LAK gives a neutral As vacancy in Al6As2PSb3 (P31m) (36-atom cell, from the pure elements) (remark: doubtful: it includes the strain energy of another functional's geometry) a defect formation energy of 3.87 eV.

PET-OMat-S (machine-learned potential) predicts that a neutral Te vacancy (next to 3 Cd and 1 Mg) in MgCdTe2 (P3m1) (36-atom cell, from the pure elements) has a defect formation energy of 2.66 eV.